Calculated properties

Calculations on SnGe₂As₃ in C2/m with r²SCAN+rVV10 yield a hole density of states mass of 0.92 m_e, an effective density of valence states at 300 K of 2.2e+19 per cm³ and a distance to the next valence band of 0.37 eV.
Calculations on Pt₆B in C2/c with DFT-r2SCAN yield an interband ε2 (0.5 eV) of 96, an interband ε2 (0.75 eV) of 61, an interband ε2 (1 eV) of 42, an interband ε2 (1.25 eV) of 32, an interband ε2 (1.5 eV) of 26 and an interband ε2 (2 eV) of 17.
Calculations on Zr₃NbFe₄ in P4/mmm with DFT-r2SCAN yield a plasma frequency of 3.29 eV, a rms Fermi velocity of 3.49 ×10⁵ m/s, a resistivity times mean free path of 17.0 ×10⁻¹⁶ Ω m², a lowest plasma frequency of 2.99 eV, a highest plasma frequency of 3.43 eV and a resistivity times mean free path along best axis of 15.7 ×10⁻¹⁶ Ω m².
Calculations on Ca₄Co₃C₅ in P1̄ with DFT-r2SCAN yield an elastic constant (C45) of -2.3 GPa, an elastic constant (C46) of 0.2 GPa and an elastic constant (C56) of 2.9 GPa.
Calculations on W₂Co₃Rh₃ in Pm with DFT-r2SCAN (remark: metallic, and in good metals electrons carry most of the heat) yield a bulk over shear modulus of 2.06, a longitudinal sound speed of 5.66 km/s, a transverse sound speed of 3.07 km/s, a mean sound speed of 3.43 km/s, a Debye temperature of 434 K and a minimum lattice thermal conductivity of 1.2 W/(m K).
Calculations on Zr6C2NS3 in C2/m with DFT-r2SCAN yield a colour CIELAB (L*) of 72, a colour CIELAB (a*) of 4, a colour CIELAB (b*) of 11 and a colour CIELAB (C*) of 12.
Calculations on Hf₃Fe₂Ga₄ in C2/m with DFT-r2SCAN yield a largest spin moment within a sphere of 2.51 μB.
Calculations on BaCa₂Ga in Cmcm with DFT-r2SCAN yield a formation energy of -0.29 eV/atom.
With DFT-r2SCAN, we obtain for thortveitite-type Mg₂As₂O₇ an electron density of states mass of 0.42 m_e, an effective density of conduction states at 300 K of 6.9e+18 per cm³, a distance to the next conduction band of 3.40 eV, a hole mass of 2.3 m_e, a hole density of states mass of 3.2 m_e and an effective density of valence states at 300 K of 1.4e+20 per cm³.
Calculations on Ti₂Cu₄Zn₃ in P3̄m1 with DFT-r2SCAN yield a resistivity times mean free path along worst axis of 18.6 ×10⁻¹⁶ Ω m².
Calculations on GaAl3N4 in P-43m with DFT-r2SCAN yield a bulk modulus of 207 GPa.
Calculations on Ag₅Zn in R32 with DFT-r2SCAN yield a formation energy of 0.00 eV/atom.